Computed values

Cu2O(100) model of Cu native oxide with 5.6 bridging OH nm⁻² compared with amorphous SiO2 with 4.1 OH nm⁻², initial uptake of MoCl5 after the inhibitor butanethiol (100 Pa; a layer with a one-molecule gap in each cell wherever it stays), precursor supplied at 10 Pa by transition-state theory on r2SCAN+rVV10 (no better than guessing on published processes) (remark: this method missed its lab check on sticking probabilities; first steps on ideal surfaces, not a film's selectivity; one patch of a glass that a learned potential made; the slab has a lower form; this approach missed its lab check on selectivity; uptake on SiO2 may be too low; uptake on oxidised Cu may be too low) → decades of uptake selectivity, oxidised Cu over SiO2, at 250 °C 0.9, decades of uptake selectivity, oxidised Cu over SiO2, at 400 °C 1.0, decades of uptake selectivity, oxidised Cu over SiO2, at 550 °C 0.7